the reaction Rh(C2H4)2(acac)* → Rh(C2H4)2* + acac* on Rh(111) precovered with 10.2 H per nm² (1.57 nm² cell, acac: acetylacetonate) was studied in r2SCAN+rVV10//rev-vdW-DF2 (remark: the same calculation in rev-vdW-DF2 missed its lab check on clean surfaces' barriers; the slab's lower magnetic state isn't used), where its activation barrier from the adsorbed reactant equals 0.59 eV and its energy of the transition state less that on the clean surface, both relative to the gas equals 0.40 eV.